Calculated properties

[PBE] Ga₂FeTe₄ [P4̄2m], at a pressure of 3 GPa: volumetric change = -7.808 %